DFT results

PBEsol gives CuAu-ordered GaP0.5As0.5 (space group P-4m2, tetragonal) an a-axis lattice constant of 3.922 Å, a c-axis length of 5.548 Å, a crystallographic density Dx of 4.774 g/cm^3 and an average nearest-neighbour interatomic distance of 2.388 Å. PET-OMAD-S (machine-learned potential) gives reidite (ZrSiO4) (under biaxial strain of -1% in the (100) plane) a strain energy of 2.393 meV/atom and a mean in-plane stress σ∥ (positive = tensile) of -3.974 GPa. As measured, SnO2 (P42/mnm) has a formation enthalpy of -577.6 kJ/mol (298 K). PBE+D3 gives SnO2 (space group P6222) (remark: doubtful: it includes the strain energy of another functional's geometry) an E_f of -1.27 eV atom⁻¹. PBE gives Cd2Hg2S3Se (space group P3m1, trigonal) (under biaxial strain of -1% in the (10-10) plane) an atomic volume of 27.1 Å^3/atom. WC gives Pt3Pd4NiSi8 (space group Pm, monoclinic) an electronic density of states near the Fermi level (within about 0.4 eV) of 0.255 states/eV per atom. LDA predicts that a 2D form of GeSnS2Se2 has a calculated direct gap Eg,dir of 0.288 eV. PET-OMAD-S (machine-learned potential) gives PbHgTe2 (space group R-3m, rhombohedral) an E_f of -0.19 eV atom⁻¹. MACE-MPA-0 (machine-learned potential) gives ordered Sn0.3Ge0.4Si0.3 (space group Cm, monoclinic) a lowest zone-centre optic mode frequency (negative when imaginary) of 48.27 cm^-1. PET-OMat-S (machine-learned potential) predicts that Ta2CrCN2 (space group P-6m2, hexagonal) has an E_f of -0.61 eV atom⁻¹. PBEsol predicts that Na2SnMoO6 (space group R-3, rhombohedral) has a crystallographic density Dx of 5.056 g/cm^3, an average nearest-neighbour interatomic distance of 2.012 Å and an a-axis lattice constant of 5.481 Å. LDA gives NaBa3BiO6 (space group R-3c, rhombohedral) (uniaxial ε_[1-100] = +2%, ε⊥ = 0) a strain energy of 2.696 meV/atom and a uniaxial stress σ (positive in tension) of 2.813 GPa. PBE gives Zr3S4 (space group Cmmm, orthorhombic) (under biaxial strain of +3% in the (100) plane) (remark: doubtful) a strain energy of 16.30 meV/atom.